Calculated properties

crystal, system, theory, remark, result
bare W(110) surface, "reaction C11H26NSi* + H2 → C11H27NSi + H* at a full inhibitor layer of (dimethylamino)dimethyl(octyl)silane (bound by SiMe2(nOct)(NMe2) → SiC11H26N* + CH3*; 1.3 per nm²), 1.48 nm² supercell", r2SCAN+rVV10, this method missed its lab check on layers' densities and losses; the reference surface relaxed to a lower form, reaction energy (from the separated reactants to the adsorbed products) 0.53 eV; reaction energy (from the separated reactants to the separated products) 2.16 eV; desorption energy of the gaseous product 1.64 eV
θ-TaN(0001) with a complete NH layer occupying the sites of the next N layer, "reaction N-H* + MoO2Cl2 → N-MoO2Cl* + HCl, 0.89 nm² supercell", r2SCAN+rVV10, not checked against measurements; a structure isn't fully relaxed, reaction energy (from the separated reactants to the adsorbed products) -1.34 eV; reaction energy (from the separated reactants to the separated products) -1.02 eV; desorption energy of the gaseous product 0.32 eV
"Si(100)-(2×1), with one H on each dimer atom, carrying the product of Ru(chd)(CO)3 → Ru(chd)(CO)2* + CO", "reaction RuH(chd)(CO)2* + H2 → RuH2(CO)2(chd·H)*, 1.18 nm² cell", r2SCAN+rVV10, not checked against measurements; other bonds change too, reaction energy (from the separated reactants to the adsorbed products) 0.40 eV
bare Ru(101̄0) surface, "reaction [C6H5N]H* + Ru(EtCp)2 → [C6H5N]Ru(EtCp)* + EtCpH (Ru(EtCp)2 = bis(ethylcyclopentadienyl)ruthenium) at a full inhibitor layer of aniline (bound by aniline → C6H6N* + ½ H2; 3.3 per nm²), 0.92 nm² supercell", r2SCAN+rVV10, not checked against measurements; a spectator ligand has slipped on or left its metal; r2SCAN+rVV10's magnetism here may be an artefact, reaction energy (from the separated reactants to the adsorbed products) 2.38 eV
"clean NiSi(010) facet (space group No. 62 in the Pnma setting, shortest lattice vector b)", "reaction Mo(CO)6 → MoC5O5* + CO*, 1.13 nm² supercell", r2SCAN+rVV10, not checked against measurements; the slab has a lower form, reaction energy (from the separated reactants to the adsorbed products) -2.14 eV
amorphous MoO3 with 4.1 OH per nm² (a model of molybdenum's native oxide), "reaction O-[C4H12NSi]* + Ru(EtCp)2 → O-Ru(EtCp)* + [C4H12NSi]EtCp (Ru(EtCp)2 = bis(ethylcyclopentadienyl)ruthenium) at a full inhibitor layer of bis(dimethylamino)dimethylsilane (bound by SiMe2(NMe2)2 + H* → SiC4H12N* + C2H7N; 2.0 per nm²), 1.46 nm² cell", rev-vdW-DF2//r2SCAN+rVV10, not checked against measurements; one patch of a glass that a learned potential made, reaction energy (from the separated reactants to the separated products) 2.47 eV
molybdenum (110) surface with an ordered (2×1) oxygen adlayer in three-fold hollows at half-monolayer coverage, "reaction MoO2Cl2 → MoOCl2* + O* at a full inhibitor layer of aniline (bound by aniline → C6H6N* + ½ H2; 3.9 per nm²), 1.82 nm² supercell", rev-vdW-DF2//r2SCAN+rVV10, not checked against measurements, reaction energy (from the separated reactants to the adsorbed products) 0.05 eV
bare amorphous HfO2, "reaction Ru(EtCp)2 → Ru(EtCp)* + EtCp* (Ru(EtCp)2 = bis(ethylcyclopentadienyl)ruthenium), 1.19 nm² cell", rev-vdW-DF2//r2SCAN+rVV10, not checked against measurements; one patch of a glass that a learned potential made, "reaction energy (from the separated reactants to the adsorbed products, with the surface annealed) -0.42 eV"
"wurtzite CoO(0001) with 5.7 bridging OH per nm² (a model of cobalt's native oxide), carrying the product of MoOF4 → MoOF3* + F*", "reaction MoOF3* + H2 → MoHOF2* + HF, 1.40 nm² cell", rev-vdW-DF2//r2SCAN+rVV10, not checked against measurements; its electronic state is in doubt; the precursor's own reaction is doubtful; this method nearly closes the oxide's gap, reaction energy (from the separated reactants to the adsorbed products) 1.13 eV; desorption energy of the gaseous product 0.36 eV
bare TiN(100), "reaction Mo(CO)6 → Mo(CO)5* + CO* at a full inhibitor layer of benzenethiol (bound by PhSH → C6H5S* + ½ H2; 2.8 per nm²), 1.78 nm² cell", optB88-vdW//r2SCAN+rVV10, "not checked against measurements; the inhibitors move aside, over an unknown barrier", reaction energy (from the separated reactants to the adsorbed products) 0.01 eV
Cl-covered α-cristobalite SiO₂(101) (Cl coverage 4.9 nm⁻²), "reaction MoOCl4 → MoOCl4* (with its Mo=O added across a bond of the surface's Si, which opens), 1.63 nm² supercell", rev-vdW-DF2//r2SCAN+rVV10, not checked against measurements, reaction energy (from the separated reactants to the adsorbed products) 1.63 eV
a-Al₂O₃ with a surface OH coverage of 7.2 per nm², "reaction [C6H6N]* + GaCl3 → Cl* + [C6H6N]GaCl2 at a full inhibitor layer of aniline (bound by aniline + OH* → C6H6N* + H2O; 4.5 per nm²), 1.11 nm² supercell", optB88-vdW//r2SCAN+rVV10, not checked against measurements; one patch of a glass that a learned potential made; the slab has a lower form, reaction energy (from the separated reactants to the separated products) 0.34 eV
bare NiAl(110), "reaction Ru(tmm)(CO)3 → Ru(CO)3* + tmm* (Ru(tmm)(CO)3 = tricarbonyl(trimethylenemethane)ruthenium), 0.92 nm² cell", RPBE//r2SCAN+rVV10, not checked against measurements, "reaction energy (from the separated reactants to the adsorbed products, with the surface annealed) 0.07 eV"
amorphous Si₃N₄ with surface densities of 4.3 NH₂ and 4.3 NH per nm², "reaction N-H* + Hf(NMe2)4 → N-Hf(NMe2)3* + HNMe2 (Hf(NMe2)4 = tetrakis(dimethylamido)hafnium) at a full inhibitor layer of benzoic acid (bound by PhCOOH + NH2* → C7H5O2* + NH3; 4.3 per nm²), less one molecule per cell,, 1.16 nm² supercell", optB88-vdW//r2SCAN+rVV10, not checked against measurements; its edge-sharing tetrahedra may be unusually reactive; one patch of a glass that a learned potential made; the slab has a lower form, reaction energy (from the separated reactants to the adsorbed products) 2.33 eV; reaction energy (from the separated reactants to the separated products) 0.72 eV
m-ZrO₂(1̄11) hydroxylated with 4.5 bridging OH nm⁻², "reaction Zr(NMe2)4 → Zr(NMe2)3* + NMe2* (Zr(NMe2)4 = tetrakis(dimethylamido)zirconium) at a full inhibitor layer of butanethiol (bound by BuSH + OH* → C4H9S* + H2O; 3.0 per nm²), less one molecule per cell,, 1.33 nm² supercell", optB88-vdW//r2SCAN+rVV10, not checked against measurements; in the adsorbed product the ligand only bridges to the surface, reaction energy (from the separated reactants to the adsorbed products) -1.98 eV
hexagonal-phase La₂O₃(0001) hydroxylated to 10.0 OH groups/nm², "reaction O-H* + Hf(NMe2)4 → O-Hf(NMe2)3* + HNMe2 (Hf(NMe2)4 = tetrakis(dimethylamido)hafnium), 1.20 nm² supercell", ωB97M-V//r2SCAN+rVV10, "not checked against measurements; other bonds change too; the slab has a lower form; the surface has many forms, and lower ones may exist", reaction energy (from the separated reactants to the adsorbed products) -2.36 eV; reaction energy (from the separated reactants to the separated products) -2.02 eV; desorption energy of the gaseous product 0.34 eV
"AlN(0001), with NH2 on three in four of the top Al atoms and NH3 on the rest, carrying the product of N-H* + Ru(cymene)(chd) → N-Ru(cymene)(chd·H)*", "reaction Ru(cymene)(chd·H)* + H2 → RuH(cymene)* + chd·H2, 1.00 nm² cell", r2SCAN+rVV10, not checked against measurements; the polar slab has an unscreened field; the precursor's own reaction is doubtful, "reaction energy (from the separated reactants to the adsorbed products) -0.99 eV; reaction energy (from the separated reactants to the separated products) -0.13 eV; reaction energy (from the separated reactants to the separated products, with the surface annealed) -0.44 eV; desorption energy of the gaseous product 0.87 eV"
bare Pt(111), "reaction C6H15O3Si* + H2 → Si(nPr)(OMe)3 + H* at a full inhibitor layer of trimethoxy(propyl)silane (bound by Si(nPr)(OMe)3 → SiC6H15O3* + ½ H2; 1.8 per nm²), 1.67 nm² cell", optB88-vdW//r2SCAN+rVV10, r2SCAN+rVV10 missed its lab check on layers' densities and losses, reaction energy (from the separated reactants to the adsorbed products) -0.76 eV; reaction energy (from the separated reactants to the separated products) 0.65 eV; desorption energy of the gaseous product 1.40 eV
(0001)-oriented 4H-SiC whose topmost Si atoms each carry one chemisorbed H, "reaction Si-H* + Hf(OtBu)4 → Si-Hf(OtBu)3* + tBuOH (Hf(OtBu)4 = tetrakis(tert-butoxo)hafnium), 1.56 nm² supercell", optB88-vdW//r2SCAN+rVV10, not checked against measurements; on the hexagonally stacked one of this polytype's two terraces, reaction energy (from the separated reactants to the separated products) 0.71 eV
native-oxide model for ruthenium consisting of a disordered RuO₂ layer on Ru(0001) with 3.8 OH per square nanometre, "reaction O-H* + Mo(NtBu)2(NMe2)2 → O-Mo(NtBu)(NHtBu)(NMe2)2* (Mo(NtBu)2(NMe2)2 = bis(tert-butylimido)bis(dimethylamido)molybdenum), 1.57 nm² supercell", optB88-vdW//r2SCAN+rVV10, not checked against measurements; its electronic state is in doubt; one patch of a glass that a learned potential made, reaction energy (from the separated reactants to the adsorbed products) -2.66 eV
bare C54-TiSi2(001), "reaction C2H5O* + H2O → EtOH + OH* at a full inhibitor layer of ethanol (bound by EtOH → C2H5O* + H*; 5.1 per nm²), 1.57 nm² cell", optB88-vdW//r2SCAN+rVV10, r2SCAN+rVV10 missed its lab check on layers' densities and losses; other bonds change too; the reference surface relaxed to a lower form; the slab has a lower form; the surface rearranged as it relaxed, reaction energy (from the separated reactants to the adsorbed products) -0.41 eV; reaction energy (from the separated reactants to the separated products) 0.65 eV; desorption energy of the gaseous product 1.06 eV
bare Cu(111) surface, "reaction [C4H9S]* + CoCp(CO)2 → [C4H9S]Co(C5H5)(CO)* + CO (CoCp(CO)2 = dicarbonyl(cyclopentadienyl)cobalt) at a full inhibitor layer of butanethiol (bound by BuSH → C4H9S* + ½ H2; 6.1 per nm²), less one molecule per cell,, 1.48 nm² supercell", rev-vdW-DF2//r2SCAN+rVV10, not checked against measurements, reaction energy (from the separated reactants to the adsorbed products) 1.71 eV; reaction energy (from the separated reactants to the separated products) 1.53 eV
"hydroxylated wurtzite ZnO(0001), with 5.6 bridging OH per nm²", "reaction [C6H6N]* + MoCl5 → Cl* + [C6H6N]MoCl4 at a full inhibitor layer of aniline (bound by aniline + OH* → C6H6N* + H2O; 4.9 per nm²), less one molecule per cell,, 1.44 nm² cell", optB88-vdW//r2SCAN+rVV10, not checked against measurements; in the adsorbed product the ligand only bridges to the surface; its electronic state is in doubt; other bonds change too; the polar slab has an unscreened field; the reference layer relaxed to a lower form, reaction energy (from the separated reactants to the adsorbed products) -1.83 eV
bare Co(0001) surface, "reaction Ru(EtCp)(dmpd) → Ru(EtCp)* + dmpd* (Ru(EtCp)(dmpd) = (2,4-dimethylpentadienyl)(ethylcyclopentadienyl)ruthenium), 0.84 nm² supercell", r2SCAN+rVV10, not checked against measurements, reaction energy (from the separated reactants to the adsorbed products) -2.48 eV